Calculated properties

optB88-vdW gives In4GaAlP6 (#156) a volume of 25.0 Å³/atom.
HSE06 gives ScAl4As5 (I-4) a volume of 24.0 Å³/atom.
OFR2 gives Pt10PdAu (#12) a density of states within about 0.4 eV of the Fermi level of 1.400 states/eV per atom.
PET-OMAD-S (machine-learned potential) gives TiAuIn (#216) a longitudinal speed of sound in a polycrystal of 4.405 km/s, a transverse speed of sound in a polycrystal of 2.306 km/s and an elastic Debye temperature of 281.4 K.
MACE-MPA-0 (machine-learned potential) predicts that CsTlCaBrI3 (#44) has a formation energy of -1.54 eV/atom.
mTASK predicts that Cs3TaSe2Po2 (#42) has an electron effective mass of 1.48 m_e.
SevenNet-l3i5 (machine-learned potential) predicts that TiNbAl4 (#38) has a formation energy of -0.44 eV/atom.
r2SCAN predicts that Sr2AgO2Cl (#166) has a density of 4.358 g/cm³, a mean distance to the nearest neighbour of 2.341 Å, a lattice constant a of 3.988 Å, a lattice constant c of 29.09 Å and a mean distance from the Cl site to its 6 nearest neighbours of 3.140 Å.